crystal & case & theory & remark & ¹⁷O quadrupole coupling C_Q (eQV_zz/h) [MHz] \\
\hline
glassy InGaZnO$_{4}$ & O atom (bonded to 3 In and 1 Zn; 3.54 Å from the defect) at an O vacancy holding one H (charge +1; as H on metal; the missing O was bonded to 1 In, 1 Ga and 1 Zn; nearest metals Zn at 1.9 Å, Ga at 2.0 Å, In at 2.2 Å, Ga at 2.6 Å and Ga at 2.9 Å) & HSE06 on r2SCAN geometries & such values missed their lab check; a learned potential made the glass & 2.47 \\